cubic Laves phase Cr2Nb, +0.8% axial strain in the [001] direction by LAK -> mean density of states in a window of roughly ±0.2 eV centred on EF 0.919 states/eV per atom, strain energy per atom 0.375 meV per atom, σ_uniaxial (tensile > 0) 1.098 GPa
Zr2Ru in I4/mmm by DFT-r2SCAN -> mean density of states in a window of roughly ±0.2 eV centred on EF 0.890 states/eV per atom, ⟨vF⟩ 3.658 10⁵ m/s, intraband plasma frequency ωp (isotropic average) 4.532 eV, basal-plane Drude plasma energy ħω_p 5.104 eV, Drude plasma frequency for light polarized along c 3.082 eV, (ρλ)_avg over directions 10.33 10⁻¹⁶ Ω m²
AuAg2Na3Cl6 in C2/m, No. 12 by DFT (LDA) (remark: doubtful: it includes the strain energy of another functional's geometry) -> E_form -1.10 eV per atom
ordered Cd0.5Zn0.5Se0.5Te0.5 in P3m1, No. 156, (0001) plane strained biaxially by -1.5% by Stillinger-Weber (force field) -> strain energy per atom 3.959 meV per atom, average of the two in-plane principal stresses (tension taken as positive) -1.573 GPa
InPd3 in Pm-3m, No. 221, (111) plane strained biaxially by +1.5% by DFT-PBEsol -> theoretical bandgap 0.00 eV
PdSrF6 in Fm-3m, No. 225, (001) plane strained biaxially by +1% by DFT-HSE06 -> lowest zone-center optical phonon frequency (negative if imaginary) -26.80 1/cm
SnGeSi in P-3m1, +3.6% shear strain between [11-20] and [1-100] by DFT-HSE06 -> strain energy per atom 4.896 meV per atom, σ_shear 1.689 GPa
HgMnSr2O2Se2 in Cm, No. 8 by LDA+U -> theoretical bandgap 0.87 eV